First-principles data

CaMnO(SeO3) (space group R-3) / r²SCAN+U / net moment: 0.00 μB per atom
MoCsO₃F (space group P4bm) / r²SCAN+rVV10 / net moment: 0.00 μB per atom
TiCrN₂ (space group R3̄m) / r²SCAN / bulk modulus: 280 GPa
ScInSe3 (space group I41/amd) / r²SCAN+rVV10 / energy of formation: -1.29 eV per atom
stishovite (SiO2) (space group P42/mnm) / r²SCAN+rVV10 / bulk modulus: 317 GPa [experimental value: bulk modulus 314 GPa (stishovite)]
MoNSeO₇ (space group P2₁) / r²SCAN+rVV10 / net moment: 0.00 μB per atom
TaInF₃ (space group P3̄) / r²SCAN (remark: the magnetic order is undecided) / net moment: 0.04 μB per atom
SrAlO₅As (space group C2/c) / r²SCAN+rVV10 / shear modulus: 49.2 GPa / Young's modulus: 131 GPa
TiGa₂S₅ (space group P3m1) / r²SCAN+rVV10 / energy of formation: -1.02 eV per atom
TiZn₃O₅ (space group Pmn2₁) / r²SCAN / volume: 11.1 Å³ per atom
ReWC₂ (space group P6̄m2) / r²SCAN / shear modulus: 291 GPa / Young's modulus: 709 GPa
Bi₂GeSe₅ (space group Pnma) / r²SCAN / density: 6.58 g/cm³ / energy above competing phases: 31 meV/atom / cohesive energy: 2.99 eV/atom
Cu₂YSi (space group Cmcm) / r²SCAN / density: 6.01 g/cm³ / energy above competing phases: 16 meV/atom / cohesive energy: 4.68 eV/atom / states at Fermi level: 0.39 per eV per atom
BaSc2(SeO3)4 (space group P-1) / r²SCAN+rVV10 / bulk modulus: 47 GPa
Ru₂O₃ (ruthenium(III) oxide) (space group Pbcn) / r²SCAN / calculated least direct gap: 0.43 eV
WSnCoO₆ (space group P1̄) / r²SCAN+U+rVV10 / volume: 11.3 Å³ per atom